DFT results

WC predicts that the (001) surface of Nb2Sn3 (space group Cmce) (10.6 Å film) (remark: doubtful: it includes the strain energy of another functional's geometry) has a surface energy γ of 1.57 J m-2.
r2SCAN+SOC predicts that the (0 0 1) Ti2In surface (space group Cmcm, No. 63) (12.0 Å film) (remark: doubtful: it includes the strain energy of another functional's geometry) has a surface energy γ of 1.79 J m-2.
SCAN predicts that the (1 0 1) zinc silicate surface (space group I-42m, No. 121) (4.0 Å film) (remark: doubtful: it includes the strain energy of another functional's geometry) has a surface energy γ of 0.83 J m-2.
HSE06 gives the (001) surface of Mo2IrNiGe2 (space group P-4m2) (18.9 Å film) (remark: doubtful: it includes the strain energy of another functional's geometry) a surface energy γ of 1.33 J m-2.
TM predicts that the (100) surface of LaAuN (space group P4/nmm) (7.3 Å film) (remark: doubtful: it includes the strain energy of another functional's geometry) has a surface energy γ of 1.42 J m-2.
r2SCAN+rVV10 predicts that the (100) surface of NiSi2P3 (space group Imm2) (7.0 Å film) (remark: doubtful: it includes the strain energy of another functional's geometry) has a surface energy γ of 1.18 J m-2.
r2SCAN+SOC predicts that the (100) surface of BaMgS2 (space group Pnma) (3.6 Å film) (remark: doubtful: it includes the strain energy of another functional's geometry) has a surface energy γ of 0.60 J m-2.
r2SCAN+D3(BJ)-ATM gives the (1 0 0) zinc oxide surface (space group Pnma, No. 62) (19.8 Å film) a surface energy γ of 1.06 J m-2.
PET-OMAD-S (machine-learned potential) predicts that the (0 1 0) CuGa2AsSe2 surface (space group Cmc21, No. 36) (10.3 Å film) has a surface energy γ of 0.32 J m-2.
HSE06 gives the (110) surface of Zr4TiC5 (space group I4/mmm) (6.9 Å film) (remark: doubtful: it includes the strain energy of another functional's geometry) a surface energy γ of 1.67 J m-2.
HSE06 gives the (1 1 0) inverse Heusler Fe2CoGe surface (8.0 Å film) (remark: doubtful: it includes the strain energy of another functional's geometry) a surface energy γ of 1.16 J m-2.
HSE06 predicts that the (10-10) Ru2IrO6 surface (space group P-3m1, No. 164) (11.9 Å film) (remark: doubtful: it includes the strain energy of another functional's geometry) has a surface energy γ of 1.34 J m-2.
LDA predicts that the (1 0 0) CdSnZn2Te4 surface (space group I-4, No. 82) (13.0 Å film) (remark: doubtful: it includes the strain energy of another functional's geometry) has a surface energy γ of 0.45 J m-2.
HISS gives the (0 1 0) ThZrTiO6 surface (space group Cm, No. 8) (7.8 Å film) (remark: doubtful: it includes the strain energy of another functional's geometry) a surface energy γ of 1.06 J m-2.
PBEsol predicts that the (010) surface of MgHg2Te3 (space group Cc) (6.9 Å film) has a surface energy γ of 0.28 J m-2.
PBEsol gives the (1 1 0) V2CoPd surface (space group P4/mmm, No. 123) (3.7 Å film) a surface energy γ of 2.67 J m-2.
SevenNet-0 (machine-learned potential) predicts that the (100) surface of Sc4GeS3 (space group I4/mmm) (5.2 Å film) has a surface energy γ of 0.49 J m-2.
r2SCAN predicts that the (1 1 0) Ta2W2VC5 surface (space group I4/mmm, No. 139) (4.4 Å film) has a surface energy γ of 1.49 J m-2.
PBEsol gives the (0 0 1) AuAsTe surface (space group P-1, No. 2) (12.1 Å film) a surface energy γ of 0.27 J m-2.
PBEsol predicts that the (0 0 1) B1 chromium nitride surface (18.2 Å film) (remark: not the ground state; doubtful: the cell isn't fully relaxed) has a surface energy γ of 0.85 J m-2.
PBEsol predicts that the (11-20) Fe3Ga2 surface (space group R-3m, No. 166) (4.0 Å film) has a surface energy γ of 1.91 J m-2.
HSE06 predicts that the (11-20) surface of Y2LuScO6 (space group P-6m2) (5.4 Å film) has a surface energy γ of 1.38 J m-2.
vdW-DF-C09 predicts that the (1 1 0) LiNbIrAl surface (space group F-43m, No. 216) (6.5 Å film) (remark: doubtful: it includes the strain energy of another functional's geometry) has a surface energy γ of 2.61 J m-2.
PBEsol predicts that the (1 0 0) Pu2Pt2In surface (space group P4/mbm, No. 127) (3.8 Å film) (remark: not the ground state) has a surface energy γ of 1.41 J m-2.
r2SCAN gives the (11-20) NiCuAl3 surface (space group R3m, No. 160) (8.3 Å film) a surface energy γ of 1.44 J m-2.
r2SCAN+rVV10 predicts that the (0 1 0) In2Al3As5 surface (space group Cm, No. 8) (6.2 Å film) has a surface energy γ of 0.88 J m-2.
PBEsol predicts that the (0 0 1) Ti2Rh surface (space group I4/mmm, No. 139) (9.7 Å film) has a surface energy γ of 2.83 J m-2.
PET-OMat-S (machine-learned potential) gives the (1 1 0) C54-titanium disilicide surface (8.2 Å film) a surface energy γ of 2.16 J m-2.
TM gives the (0 1 0) B4NP2As surface (space group Cm, No. 8) (7.6 Å film) (remark: doubtful: it includes the strain energy of another functional's geometry) a surface energy γ of 0.43 J m-2.
PBEsol gives the (1 1 0) CrMnIrSi surface (space group F-43m, No. 216) (8.2 Å film) (remark: doubtful) a surface energy γ of 2.40 J m-2.
LDA gives the (0 1 0) CdHg2Zn2Se5 surface (space group Imm2, No. 44) (6.3 Å film) a surface energy γ of 0.43 J m-2.
vdW-DF2 gives the (10-10) Ag3ZnAl6 surface (space group P-3m1, No. 164) (10.2 Å film) (remark: doubtful: it includes the strain energy of another functional's geometry) a surface energy γ of 0.52 J m-2.